* ZnO$_{2}$H$_{2}$ (001) [P2$_{1}$2$_{1}$2$_{1}$] covered by Ta (110) [Im$\bar{3}$m]: r²SCAN+rVV10 minimum interfacial distance 2.11 Å, potential step due to the interface dipole 0.369 eV
* LiF (100) [Fm$\bar{3}$m] covered by SnO (001) [P4/nmm]: r²SCAN+rVV10 interfacial work of separation 0.229 J/m^2, minimum interfacial distance 3.22 Å, potential step due to the interface dipole 0.176 eV